Task: estimate the r2SCAN result for LaS₄ScY₂ (P2/m).
Answer: reflectance at 450 nm 26 %, reflectance at 550 nm 53 %, reflectance at 633 nm 76 % and reflectance at 650 nm 78 %

Q: What does r2SCAN give for C₂InSbZr₄ (P6̄m2) (remark: metallic, and in good metals electrons carry most of the heat)?
A: The bulk modulus divided by modulus of rigidity is 1.79, the speed of longitudinal sound waves is 5.69 km s⁻¹, the shear wave velocity is 3.22 km s⁻¹, the Debye velocity is 3.58 km s⁻¹, the Debye temperature T_D is 405 K and the lower limit of lattice thermal conductivity is 0.98 W/(m K).